Simulation summary

BaPd2Sn3 in C2/m by r²SCAN -> states at the Fermi level per eV per atom of its element (Ba 5d) 0.42, states at the Fermi level per eV per atom of its element (Pd 4d) 0.22, states at the Fermi level per eV per atom of its element (Sn 5s) 0.070, states at the Fermi level per eV per atom of its element (Sn 5p) 0.39
Zr<sub>3</sub>PdPt<sub>2</sub>Zn<sub>2</sub>In in Amm2 by r²SCAN -> states at the Fermi level per eV per atom of its element (Zr 4d) 0.86, states at the Fermi level per eV per atom of its element (Pd 4d) 0.17, states at the Fermi level per eV per atom of its element (Pt 5d) 0.17, states at the Fermi level per eV per atom of its element (Zn 3d) 0.009, states at the Fermi level per eV per atom of its element (In 5s) 0.051, states at the Fermi level per eV per atom of its element (In 5p) 0.50
CuNiSe<sub>2</sub> in P-1 by r²SCAN -> states at the Fermi level per eV per atom of its element (Cu 3d) 0.18, states at the Fermi level per eV per atom of its element (Ni 3d) 0.49, states at the Fermi level per eV per atom of its element (Se 4p) 0.36
Mg<sub>4</sub>Zn<sub>2</sub>In in R-3m by r²SCAN -> states at the Fermi level per eV per atom of its element (Zn 3d) 0.005, states at the Fermi level per eV per atom of its element (In 5s) 0.13, states at the Fermi level per eV per atom of its element (In 5p) 0.36
Fe<sub>2</sub>SnP in Pmmn by r²SCAN -> states at the Fermi level per eV per atom of its element (Fe 3d) 0.67, states at the Fermi level per eV per atom of its element (Sn 5s) 0.041, states at the Fermi level per eV per atom of its element (Sn 5p) 0.20, states at the Fermi level per eV per atom of its element (P 3p) 0.17
Nb5Mo4Cu in P4/mmm by r²SCAN -> states at the Fermi level per eV per atom of its element (Nb 4d) 0.67, states at the Fermi level per eV per atom of its element (Mo 4d) 0.65, states at the Fermi level per eV per atom of its element (Cu 3d) 0.29
LaScCu2 in R-3m by r²SCAN -> states at the Fermi level per eV per atom of its element (La 5d) 0.89, states at the Fermi level per eV per atom of its element (La 4f) 0.073, states at the Fermi level per eV per atom of its element (Sc 3d) 0.78, states at the Fermi level per eV per atom of its element (Cu 3d) 0.058
Ca5Rh2Ag2 in Cmce by r²SCAN -> states at the Fermi level per eV per atom of its element (Ca 3d) 0.31, states at the Fermi level per eV per atom of its element (Rh 4d) 0.55, states at the Fermi level per eV per atom of its element (Ag 4d) 0.010
Ti<sub>4</sub>CAs<sub>2</sub>P in P-3m1 by r²SCAN -> states at the Fermi level per eV per atom of its element (Ti 3d) 0.86, states at the Fermi level per eV per atom of its element (C 2p) 0.066, states at the Fermi level per eV per atom of its element (As 4s) 0.007, states at the Fermi level per eV per atom of its element (As 4p) 0.13, states at the Fermi level per eV per atom of its element (P 3p) 0.065
YNi<sub>4</sub>ZnGa<sub>2</sub> in R-3m by r²SCAN -> states at the Fermi level per eV per atom of its element (Y 4d) 0.85, states at the Fermi level per eV per atom of its element (Ni 3d) 0.49, states at the Fermi level per eV per atom of its element (Zn 3d) 0.014, states at the Fermi level per eV per atom of its element (Ga 4s) 0.044, states at the Fermi level per eV per atom of its element (Ga 4p) 0.39
Mn<sub>2</sub>Co<sub>21</sub>B<sub>6</sub> in Fm-3m by r²SCAN -> states at the Fermi level per eV per atom of its element (Mn 3d) 0.39, states at the Fermi level per eV per atom of its element (Co 3d) 1.01, states at the Fermi level per eV per atom of its element (B 2p) 0.27
Dy<sub>4</sub>RhCd in F-43m by r²SCAN -> states at the Fermi level per eV per atom of its element (Dy 5d) 0.87, states at the Fermi level per eV per atom of its element (Rh 4d) 0.16, states at the Fermi level per eV per atom of its element (Cd 4d) 0.016
ZrVMo in Imma by r²SCAN -> states at the Fermi level per eV per atom of its element (Zr 4d) 0.79, states at the Fermi level per eV per atom of its element (V 3d) 1.16, states at the Fermi level per eV per atom of its element (Mo 4d) 0.42
Pd<sub>7</sub>Cu in Fm-3m by r²SCAN -> states at the Fermi level per eV per atom of its element (Pd 4d) 1.24, states at the Fermi level per eV per atom of its element (Cu 3d) 0.29
Sr4TlSb3O in I4/mcm by r2SCAN+rVV10 -> states at the Fermi level per eV per atom of its element (Sr 4d) 0.099, states at the Fermi level per eV per atom of its element (Tl 6s) 0.044, states at the Fermi level per eV per atom of its element (Tl 6p) 0.26, states at the Fermi level per eV per atom of its element (Sb 5s) 0.021, states at the Fermi level per eV per atom of its element (Sb 5p) 0.18, states at the Fermi level per eV per atom of its element (O 2p) 0.007
LaCu2Sb2O4Te2 in I4/mmm by r2SCAN+rVV10 -> states at the Fermi level per eV per atom of its element (La 5d) 0.015, states at the Fermi level per eV per atom of its element (La 4f) 0.003, states at the Fermi level per eV per atom of its element (Cu 3d) 0.22, states at the Fermi level per eV per atom of its element (Sb 5s) 0.032, states at the Fermi level per eV per atom of its element (Sb 5p) 0.080, states at the Fermi level per eV per atom of its element (O 2p) 0.019
tetragonal Ge<sub>2</sub>Ir<sub>2</sub>Pr in P4/nmm by r²SCAN -> states at the Fermi level per eV per atom of its element (Pr 5d) 0.67, states at the Fermi level per eV per atom of its element (Ir 5d) 0.46, states at the Fermi level per eV per atom of its element (Ge 4s) 0.044, states at the Fermi level per eV per atom of its element (Ge 4p) 0.34
Ca<sub>4</sub>Rh<sub>7</sub>P<sub>6</sub> in Im-3m by r²SCAN -> states at the Fermi level per eV per atom of its element (Ca 3d) 0.18, states at the Fermi level per eV per atom of its element (Rh 4d) 0.55, states at the Fermi level per eV per atom of its element (P 3p) 0.28
KAu<sub>4</sub>In<sub>6</sub> in P-6m2 by r²SCAN -> states at the Fermi level per eV per atom of its element (Au 5d) 0.071, states at the Fermi level per eV per atom of its element (In 5s) 0.10, states at the Fermi level per eV per atom of its element (In 5p) 0.33
NbVSe<sub>4</sub> in P-6m2 by r2SCAN+rVV10 -> states at the Fermi level per eV per atom of its element (Nb 4d) 0.72, states at the Fermi level per eV per atom of its element (V 3d) 0.20, states at the Fermi level per eV per atom of its element (Se 4p) 0.061
Sr2MgZnBi4 in I-4m2 by r2SCAN+rVV10 -> states at the Fermi level per eV per atom of its element (Sr 4d) 0.25, states at the Fermi level per eV per atom of its element (Zn 3d) 0.001, states at the Fermi level per eV per atom of its element (Bi 6s) 0.007, states at the Fermi level per eV per atom of its element (Bi 6p) 0.21
V2Pd5Au in Pbam by r²SCAN -> states at the Fermi level per eV per atom of its element (V 3d) 1.55, states at the Fermi level per eV per atom of its element (Pd 4d) 0.27, states at the Fermi level per eV per atom of its element (Au 5d) 0.078
CuAu<sub>6</sub>Al<sub>2</sub> in Fmmm by r²SCAN -> states at the Fermi level per eV per atom of its element (Cu 3d) 0.097, states at the Fermi level per eV per atom of its element (Au 5d) 0.082, states at the Fermi level per eV per atom of its element (Al 3p) 0.34
CuAgAu4 in C2/m by r²SCAN -> states at the Fermi level per eV per atom of its element (Cu 3d) 0.098, states at the Fermi level per eV per atom of its element (Ag 4d) 0.053, states at the Fermi level per eV per atom of its element (Au 5d) 0.073
SrCo<sub>2</sub>As<sub>2</sub> in I4/mmm by r²SCAN -> states at the Fermi level per eV per atom of its element (Sr 4d) 0.33, states at the Fermi level per eV per atom of its element (Co 3d) 0.71, states at the Fermi level per eV per atom of its element (As 4s) 0.021, states at the Fermi level per eV per atom of its element (As 4p) 0.29
Hf2PdZn6 in P-3m1 by r²SCAN -> states at the Fermi level per eV per atom of its element (Hf 5d) 1.35, states at the Fermi level per eV per atom of its element (Pd 4d) 0.37, states at the Fermi level per eV per atom of its element (Zn 3d) 0.015
CrGa<sub>2</sub>Al<sub>8</sub> in C2/m by r²SCAN -> states at the Fermi level per eV per atom of its element (Cr 3d) 0.69, states at the Fermi level per eV per atom of its element (Ga 4s) 0.099, states at the Fermi level per eV per atom of its element (Ga 4p) 0.24, states at the Fermi level per eV per atom of its element (Al 3p) 0.20
Hf3Co8Pd in R3m by r²SCAN -> states at the Fermi level per eV per atom of its element (Hf 5d) 0.55, states at the Fermi level per eV per atom of its element (Co 3d) 0.88, states at the Fermi level per eV per atom of its element (Pd 4d) 0.30
Au<sub>6</sub>ZnAl in P-6m2 by r²SCAN -> states at the Fermi level per eV per atom of its element (Au 5d) 0.088, states at the Fermi level per eV per atom of its element (Zn 3d) 0.004, states at the Fermi level per eV per atom of its element (Al 3p) 0.40
ZrRhZn in P-62m by r²SCAN -> states at the Fermi level per eV per atom of its element (Zr 4d) 1.04, states at the Fermi level per eV per atom of its element (Rh 4d) 0.42, states at the Fermi level per eV per atom of its element (Zn 3d) 0.013
BaPd<sub>2</sub>Cu<sub>3</sub> in P6/mmm by r²SCAN -> states at the Fermi level per eV per atom of its element (Ba 5d) 0.31, states at the Fermi level per eV per atom of its element (Pd 4d) 0.13, states at the Fermi level per eV per atom of its element (Cu 3d) 0.073
NiPd6Cu in P4/mmm by r²SCAN -> states at the Fermi level per eV per atom of its element (Ni 3d) 1.53, states at the Fermi level per eV per atom of its element (Pd 4d) 1.01, states at the Fermi level per eV per atom of its element (Cu 3d) 0.21